Calculated properties

Q: What does HISS give for In vacancy decorated with 3 H atoms near the amorphous HfO2/amorphous In3GaZn2O8 interface (z = 3.2 Å into amorphous In3GaZn2O8, with z = 0 at interface 1) (remark: one site in one model; not checked against measurements)?
A: The binding energy (positive if bound) relative to 3 free H atoms (Fermi level at the CBM of amorphous In3GaZn2O8) is 10.20 eV.

Q: What does HISS give for a Ga vacancy with 3 added H near the amorphous Al2O3/amorphous InGaZnO4 interface (z = 0.4 Å into amorphous InGaZnO4, with z = 0 at interface 1) (remark: one site in one model; not checked against measurements)?
A: The binding energy (positive if bound) relative to 3 free H atoms (Fermi level at the CBM of amorphous InGaZnO4) is 10.39 eV.